Simulation summary

[AMSET without the carriers' screening of phonons (r2SCAN's bands fitted to HSE06's, with spin-orbit coupling)] omeiite (OsAs2) (Pnnm), temperature: 300, bands: hse06, carriers: electrons, doping: 19: mobility of electrons at 300 K by AMSET = 84 cm²/(V s), mobility of electrons at 300 K by AMSET along the second-best axis = 95 cm²/(V s), share of polar phonons in the pure crystal's scattering of electrons at 300 K = 97 %, rate at which polar phonons scatter electrons in the pure crystal at 300 K = 27.7 per ps, mobility with 10¹⁹ electrons per cm³ at 300 K by AMSET = 60 cm²/(V s), conductivity with 10¹⁹ electrons per cm³ at 300 K by AMSET = 96 S/cm
[AMSET without the carriers' screening of phonons (r2SCAN's bands fitted to HSE06's, with spin-orbit coupling)] rhombohedral YCo4Sn3Sb9 (No. 146), temperature: 300, bands: hse06, carriers: electrons, doping: 19: mobility of electrons at 300 K by AMSET = 149 cm²/(V s), mobility of electrons at 300 K by AMSET along the second-best axis = 136 cm²/(V s), share of polar phonons in the pure crystal's scattering of electrons at 300 K = 93 %, rate at which polar phonons scatter electrons in the pure crystal at 300 K = 30.1 per ps, mobility with 10¹⁹ electrons per cm³ at 300 K by AMSET = 134 cm²/(V s), conductivity with 10¹⁹ electrons per cm³ at 300 K by AMSET = 215 S/cm
[AMSET without the carriers' screening of phonons (r2SCAN's bands fitted to HSE06's, with spin-orbit coupling)] Bi4Se3S3 (Pmc21): mobility of electrons at 300 K by AMSET = 24 cm²/(V s), peak power factor with electrons at 300 K by AMSET = 4.4 μW/(cm K²), Seebeck coefficient with 10¹⁹ electrons per cm³ at 300 K by AMSET = -286 μV/K, peak figure of merit with electrons at 300 K for an assumed lattice = 0.12, mobility of electrons at 300 K by AMSET along the second-best axis = 23 cm²/(V s), rate at which polar phonons scatter electrons in the pure crystal at 300 K = 117.3 per ps
[AMSET without the carriers' screening of phonons (r2SCAN's bands fitted to HSE06's, with spin-orbit coupling)] Sr2Mg2Sb3 (C2/m): mobility of electrons at 300 K by AMSET = 51 cm²/(V s), peak power factor with electrons at 300 K by AMSET = 6.3 μW/(cm K²), Seebeck coefficient with 10¹⁹ electrons per cm³ at 300 K by AMSET = -272 μV/K, peak figure of merit with electrons at 300 K for an assumed lattice = 0.17, mobility of electrons at 300 K by AMSET along the second-best axis = 66 cm²/(V s), rate at which polar phonons scatter electrons in the pure crystal at 300 K = 68.9 per ps
[AMSET (r2SCAN's bands fitted to HSE06's, with spin-orbit coupling)] tetragonal carbon dioxide (CO2) (No. 136), temperature: 300, bands: hse06, carriers: electrons, doping: 19: mobility of electrons at 300 K by AMSET = 81 cm²/(V s), mobility of electrons at 300 K by AMSET along the second-best axis = 85 cm²/(V s), share of polar phonons in the pure crystal's scattering of electrons at 300 K = 88 %, rate at which polar phonons scatter electrons in the pure crystal at 300 K = 27.1 per ps, mobility with 10¹⁹ electrons per cm³ at 300 K by AMSET = 20 cm²/(V s), conductivity with 10¹⁹ electrons per cm³ at 300 K by AMSET = 32 S/cm
[AMSET in r2SCAN with spin-orbit coupling] ZnGaGeN3 (C2221), temperature: 300, carriers: electrons, doping: 19: mobility of electrons at 300 K by AMSET = 1461 cm²/(V s), Seebeck coefficient with 10¹⁹ electrons per cm³ at 300 K by AMSET = -102 μV/K, peak power factor with electrons at 300 K by AMSET = 6.2 μW/(cm K²)
[AMSET without the carriers' screening of phonons (r2SCAN's bands fitted to HSE06's, with spin-orbit coupling)] AgCd2GaTe4 (I-42m), temperature: 300, bands: hse06, carriers: electrons, doping: 19: mobility of electrons at 300 K by AMSET = 767 cm²/(V s), mobility of electrons at 300 K by AMSET along the second-best axis = 747 cm²/(V s), share of polar phonons in the pure crystal's scattering of electrons at 300 K = 96 %, rate at which polar phonons scatter electrons in the pure crystal at 300 K = 20.7 per ps, mobility with 10¹⁹ electrons per cm³ at 300 K by AMSET = 361 cm²/(V s), conductivity with 10¹⁹ electrons per cm³ at 300 K by AMSET = 578 S/cm
[AMSET without the carriers' screening of phonons (r2SCAN's bands fitted to HSE06's, with spin-orbit coupling)] tetragonal AgCuInGaTe4 (No. 82): mobility of electrons at 300 K by AMSET = 1508 cm²/(V s), peak power factor with electrons at 300 K by AMSET = 6.5 μW/(cm K²), Seebeck coefficient with 10¹⁹ electrons per cm³ at 300 K by AMSET = -76 μV/K, peak figure of merit with electrons at 300 K for an assumed lattice = 0.17, mobility of electrons at 300 K by AMSET along the second-best axis = 1459 cm²/(V s), rate at which polar phonons scatter electrons in the pure crystal at 300 K = 10.2 per ps
[AMSET without the carriers' screening of phonons (r2SCAN's bands fitted to HSE06's, with spin-orbit coupling)] trigonal indium sulfide (In2S3) (No. 151), temperature: 300, bands: hse06, carriers: electrons, doping: 19: mobility of electrons at 300 K by AMSET = 24 cm²/(V s), mobility of electrons at 300 K by AMSET along the second-best axis = 27 cm²/(V s), share of polar phonons in the pure crystal's scattering of electrons at 300 K = 100 %, rate at which polar phonons scatter electrons in the pure crystal at 300 K = 117.9 per ps, mobility with 10¹⁹ electrons per cm³ at 300 K by AMSET = 20 cm²/(V s), conductivity with 10¹⁹ electrons per cm³ at 300 K by AMSET = 33 S/cm [experiment: In2S3 (β, I41/amd): electron mobility = 17.6 cm²/(V s) (298 K, n-type, highest reported value)]
[AMSET (r2SCAN's bands fitted to HSE06's, with spin-orbit coupling)] alpha-boron oxide (No. 152): mobility of electrons at 300 K by AMSET = 13 cm²/(V s), peak power factor with electrons at 300 K by AMSET = 12.4 μW/(cm K²), Seebeck coefficient with 10¹⁹ electrons per cm³ at 300 K by AMSET = -410 μV/K, mobility of electrons at 300 K by AMSET along the second-best axis = 14 cm²/(V s), rate at which polar phonons scatter electrons in the pure crystal at 300 K = 52.1 per ps, share of polar phonons in the pure crystal's scattering of electrons at 300 K = 81 %